Crystal	Symmetry	Case	Theory	Remark	Result
ordered In0.75Ga0.25Se	P3m1	-1% biaxial strain parallel to (0001)	PBE+D3(BJ)	-	reciprocal of the direction-averaged inverse hole effective mass 0.162 mₑ
ordered CdSn0.5Si0.5O3	R3	-2.4% biaxial strain parallel to (10-10)	DFT-PBEsol	doubtful	reciprocal of the direction-averaged inverse hole effective mass 2.598 mₑ; strain-induced change in total energy 11.06 meV atom⁻¹
Cr2OSI2	Pmm2	-	r2SCAN+rVV10	doubtful	reciprocal of the direction-averaged inverse hole effective mass 1.545 mₑ
Al4PAs3	Pmm2	+1.5% biaxial strain in the (001) plane	RPBE	-	reciprocal of the direction-averaged inverse hole effective mass 0.248 mₑ; strain-induced change in total energy 3.463 meV atom⁻¹; mean biaxial stress (tension positive) 1.579 GPa
In3GaAl2N6	Cm	+2% biaxial strain in the (100) plane, other dimensions held	DFT-PBE	-	reciprocal of the direction-averaged inverse hole effective mass 0.308 mₑ; strain-induced change in total energy 10.68 meV atom⁻¹; mean biaxial stress (tension positive) 6.310 GPa
Li8GeO6	R-3	+1.6% biaxial strain in the (0001) plane, other dimensions held	GLLB-SC	doubtful	reciprocal of the direction-averaged inverse hole effective mass 1.630 mₑ
SnGe2N4	R3m	-	GLLB-SC	doubtful	reciprocal of the direction-averaged inverse hole effective mass 1.332 mₑ
Ba2ZrPbO6	Fm-3m	-	DFT (r2SCAN)	doubtful	reciprocal of the direction-averaged inverse hole effective mass 1.305 mₑ
TaSbO5	Cmcm	-	DFT (r2SCAN)	doubtful	reciprocal of the direction-averaged inverse hole effective mass 1.570 mₑ
LiLaTi2O6	I-42m	at 6 GPa	mBJ	-	reciprocal of the direction-averaged inverse hole effective mass 2.870 mₑ
MgGeO3	C2/m	+3% biaxial strain parallel to (001)	DFT-PBE	doubtful	reciprocal of the direction-averaged inverse hole effective mass 2.420 mₑ
ScBAlN3	P3m1	-	DFT (r2SCAN)	doubtful	reciprocal of the direction-averaged inverse hole effective mass 0.690 mₑ